Formula  Space group  Method  Remark  Energy of mixing from GaP and GaN in the F-43m structure [meV/atom]
Ga2PN  P-4m2  PBEsol+D3(BJ)  doubtful: it includes the strain energy of another functional's geometry  232.5